## KTlRuBr6 (P-31c)
r2SCAN+rVV10 results
electric field gradient Vzz at K: -0.70 ×10²¹ V/m²
(Vxx − Vyy)/Vzz at the K site: 0.00
magnitude of CQ(K): 1.01 MHz
highest K NQR frequency: 0.507 MHz
electric field gradient Vzz at Tl: 9.88 ×10²¹ V/m²
(Vxx − Vyy)/Vzz at the Tl site: 0.00

## AgV2AsO8 (P-3m1)
r2SCAN results
basal-plane hole effective mass: 16 m₀
hole effective mass along c: 3.6 m₀

## HfCoIn (P-62m)
r2SCAN results
mean Bader charge on hafnium atoms: 1.43 e
mean Bader charge on cobalt atoms: -1.11 e
mean Bader charge on indium atoms: -0.32 e

## SrCuGaF6 (C2)
r2SCAN + SOC results
valence-band spin splitting: 0.00 meV
magnitude of the conduction-band spin splitting: 0.00 meV

## Li4Mg2HgTl (P-4m2)
r2SCAN results
average atomic basin volume of lithium from Bader analysis: 4.1 Å³
average atomic basin volume of magnesium from Bader analysis: 10.7 Å³
average atomic basin volume of mercury from Bader analysis: 55.7 Å³
average atomic basin volume of thallium from Bader analysis: 58.0 Å³

## BaYNiO4 (I4mm)
r2SCAN+U results
formation energy: -2.56 eV/atom

## BiBeF5 (C2/c)
r2SCAN + SOC results
valence-band spin splitting: 0.00 meV
α (VB spin splitting): 0.00 eV Å
magnitude of the conduction-band spin splitting: 0.00 meV
spin-splitting parameter α of the conduction band: 0.00 eV Å

## FeCo2Ge2 (Pmma)
r2SCAN + SOC results
magnetocrystalline anisotropy energy per unit volume: 0.21 MJ/m³
E_MCA: 0.042 meV per magnetic atom
anisotropy field: 0.79 T
κ (magnetic hardness): 0.76
theoretical limit of the magnetic energy product (BH)_max: 91 kJ/m³
spin-only magnetisation: 0.68 T